DFT results

| compound | space group | theory | magnetization M [μ_B/atom] |
|---|---|---|---|
| Hg3Au2S4 | Pban, orthorhombic | r2SCAN+rVV10 | 0.0 |
| Au2NbSe2 | Imm2, orthorhombic | DFT (r2SCAN) | 0.0 |
| Fe(OH)Br | C2/m | r2SCAN+rVV10 | 0.0 |
| TiH | Ibam, orthorhombic | DFT-PBEsol | 0.0 |